Calculated properties

Task: estimate the DFT (LDA) result for AuLi2AsS4 in P-42m (remark: without LO-TO splitting).
Answer: maximum zone-center phonon frequency (no LO-TO splitting) 424 cm⁻¹

Task: estimate the DFT-PBE result for CaHfS3 in P3m1 (cell parameters taken from SrHfS3) (remark: without LO-TO splitting).
Answer: maximum zone-center phonon frequency (no LO-TO splitting) 324 cm⁻¹

Q: What does SevenNet-l3i5 (machine-learned potential) give for ordered BaZr0.5Hf0.5O3 in Fm-3m (cell parameters taken from Ba2ZrTiO6) (remark: without LO-TO splitting)?
A: The maximum zone-center phonon frequency (no LO-TO splitting) is 865 cm⁻¹.

Q: What does DFT (LDA) give for ordered Ga0.5Al0.5P in P3m1 (cell parameters taken from GaAlAs2) (remark: without LO-TO splitting)?
A: The maximum zone-center phonon frequency (no LO-TO splitting) is 386 cm⁻¹.